Task: estimate the DFT-PBEsol result for Hf0.5Zr0.5O2 (polar orthorhombic Pca2₁) doped with Zn on 3.12% of the cation sublattice and charge-balanced by vacancies on 1.56% of O sites (film orientation (111), -2% biaxial strain, single quasi-random Zr16Hf15ZnO63 supercell, lowest unconstrained path located for switching 32 formula units) (remark: not checked against measurements).
Answer: switching barrier E_b 24.9 meV per formula unit